Simulation summary

Crystal	Symmetry	System	Theory	Remark	Result
Rh3Sn4	Pnma	-	r2SCAN meta-GGA	-	shear modulus 50 GPa; tensile modulus 133 GPa
Li10Zn4O9	P42/nmc	-	PBE0	-	calculated E_g^dir 4.88 eV; D_calc 3.64 g/cm3; signed distance to the hull of all other phases (positive above) -4 meV per atom
PdRhO2	R-3m	He_i center	r2SCAN meta-GGA	in a cell of 16 atoms	binding energy of an extra helium atom to the host lattice -1.75 eV; effective volume of one added helium atom 5.4 Å3
Mg2Ag6Ga3(11-1) surface	P-1	-	r2SCAN meta-GGA	-	E_surf 0.82 J/m^2
Ga3AsTe2Se	Cm	-	r2SCAN meta-GGA	-	optical dielectric constant calculated with r2SCAN 10.40
Hg4SeS3	C2	-	r2SCAN meta-GGA	-	D_calc 7.79 g/cm3; signed distance to the hull of all other phases (positive above) 3 meV per atom; atomization energy per atom 1.90 eV per atom
HeY2O3	Ia-3	NM calculation	r2SCAN meta-GGA	-	D_calc 4.98 g/cm3; atomization energy per atom 5.90 eV per atom
Bi7CoAl8(BO3)16	C2	(100) surface	r2SCAN meta-GGA	perhaps lowered by a distortion	E_surf 0.93 J/m^2
Hf3Ge	P42/n	-	r2SCAN+rVV10	-	E_f -0.54 eV per atom
ZnHfCl6	P-31c	-	the RPA on parting layers (on PBEsol's orbitals, with r2SCAN+rVV10's spacing and relaxation)	-	RPA exfoliation energy 10.0 meV/Å²
LiBiS2	R-3m	-	r2SCAN with spin-orbit coupling	-	Rashba contribution to the spin texture at the conduction band edge (r2SCAN) 0.00 %; valley splitting energy at the top of the valence band with the r2SCAN meta-GGA 0.000 meV
Ta3GeC	Cmcm	-	r2SCAN meta-GGA	-	D_calc 14.35 g/cm3; atomization energy per atom 7.64 eV per atom; N(E_F) 0.365 per eV per atom